DFT results

| crystal | case | theory | remark | lattice relaxation energy in charge state -4, starting from the relaxed structure of charge state -5 [eV] | S_HR in charge state -4, from the geometry of charge state -5 | effective phonon energy ħΩ in charge state -4, along the -4/-5 configuration coordinate [meV] | lattice relaxation energy in charge state -5, starting from the relaxed structure of charge state -4 [eV] | S_HR in charge state -5, from the geometry of charge state -4 | effective phonon energy ħΩ in charge state -5, along the -4/-5 configuration coordinate [meV] |
|---|---|---|---|---|---|---|---|---|---|
| baddeleyite-type hafnium(IV) oxide | Rh-on-Hf substitution (Rh_Hf), total magnetic moment 1 μB for q = -4 and 0 μB for q = -5 | hybrid DFT (HSE06) | one charge is never the lowest (negative U); such values missed their lab check | 1.06 | 44 | 19 | 1.31 | 58 | 19 |